Simulation summary

Calculations on SnCrS<sub>2</sub> (R-3m, rhombohedral) (spins parallel) with optPBE-vdW yield a density of states within about 0.4 eV of the Fermi energy of 0.512 states/eV per atom, a spin polarisation of the electronic states near the Fermi level of 72.28 % and a largest atomic spin magnetic moment of 2.787 Bohr magnetons.